Computed values

## Al3NP2 (space group P-4m2), +3% uniaxial strain along [001]
mTASK results
calculated smallest direct gap: 1.200 eV

## Al2NP (space group Pmc21), -3% uniaxial strain along [010]
hybrid DFT (HSE06) results
calculated smallest direct gap: 1.783 eV

## KIF2 (space group P63/mmc)
HSEsol results
calculated smallest direct gap: 2.926 eV

## LiTlHfF6 (space group P312)
hybrid DFT (HSE06) results
calculated smallest direct gap: 6.978 eV